Simulation summary

Q: What does transition-state theory on r2SCAN+rVV10 give for the reaction C4H7O2* + H2O → nPrCOOH + OH* at a full inhibitor layer of butanoic acid (bound by nPrCOOH → C4H7O2* + ½ H2; 6.3 per nm²) on clean Ru(0001) (1.57 nm² surface unit cell, gas-phase pressure of 10 Pa) (remark: this method missed its lab check on layers' densities and losses; the saddle may be that of another motion)?
A: The log k_b (base 10, backward reaction, s⁻¹) at 250 °C is 12.7 and the decadic logarithm of the reaction probability per incident molecule at 250 °C is -13.0.

Task: estimate the transition-state theory on r2SCAN+rVV10 result for the reaction C11H26NSi* → C8H17* + C3H9NSi* at a full inhibitor layer of (dimethylamino)dimethyl(octyl)silane (bound by SiMe2(nOct)(NMe2) → SiC11H26N* + CH3*; 1.3 per nm²) on clean W(110) (lateral cell area: 1.48 nm²) (remark: this method missed its lab check on layers' densities and losses; an unconfirmed saddle; the products may lie far above their lowest places; the saddle may be that of another motion; with estimated vibrations).
Answer: log k_b (base 10, backward reaction, s⁻¹) at 250 °C 5.8

Task: estimate the transition-state theory on r2SCAN+rVV10 result for the reaction [C4H9S]* + InMe3 → Me* + [C4H9S]InMe2 (InMe3 = trimethylindium) at a full inhibitor layer of butanethiol (bound by BuSH → C4H9S* + ½ H2; 5.6 per nm²), less one molecule per cell, on pristine (100) surface of TiN (1.78 nm² surface unit cell, gas-phase pressure of 10 Pa) (remark: not checked against measurements; from a constrained structure, not a true saddle; in the adsorbed product the ligand only bridges to the surface; the products lie above the transition state; the reference layer relaxed to a lower form; the top may be a constrained point on the way into the layer; with estimated vibrations).
Answer: log k_b (base 10, backward reaction, s⁻¹) at 250 °C 10.4

Task: estimate the transition-state theory on r2SCAN+rVV10 result for the reaction MoO2Cl2 → MoO2Cl* + Cl* at a full inhibitor layer of acetic acid (bound by AcOH → C2H3O2* + ½ H2; 6.7 per nm²), less one molecule per cell, on bare Cu(111) (1.48 nm² cell, gas at 10 Pa) (remark: not checked against measurements; from a constrained structure, not a true saddle; the inhibitors move aside, over an unknown barrier; the top is only an upper limit; the top may be a constrained point on the way into the layer; with estimated vibrations).
Answer: log k_b (base 10, backward reaction, s⁻¹) at 400 °C 6.9

Q: What does transition-state theory on rev-vdW-DF2//r2SCAN+rVV10 give for the reaction O-H* + MoCl5 → O-MoCl4* + HCl (with that O pulled off the surface) on OH-terminated monoclinic HfO2(-111) (2.3 terminal and 2.3 bridging OH nm⁻²) (1.31 nm² surface unit cell, gas-phase pressure of 10 Pa) (remark: this method missed its lab check on sticking probabilities; a lower path may exist; other bonds change too; with estimated vibrations)?
A: The log k_b (base 10, backward reaction, s⁻¹) at 250 °C is -0.1 and the decadic logarithm of the reaction probability per incident molecule at 250 °C is 0.0.